At the hybrid DFT (HSE06) level, N on O's site next to a vacancy of O in HfSiO4 (space group I41/amd) (in its lowest form at each charge) (remark: its two charges lie on unlike sites or axes; not checked against measurements) shows an E(2+/+) - E_VBM of 1.93 eV, a pressure coefficient of the (+2/+1) charge transition level with respect to the valence band edge of -13 meV/GPa and a linear pressure coefficient of E_CBM − ε(+2/+1) of 37 meV/GPa.